Computed values

crystal, symmetry, case, functional, result
NaCoF4, Cmmm, "(010) surface plane, 7.1 Å thick layer", PBEsol+U, surface formation energy 0.2 J m⁻²
In2SeS, P-3m1, "sheet, 2 layers", PBE+D3(BJ), electron affinity χ 4.8 eV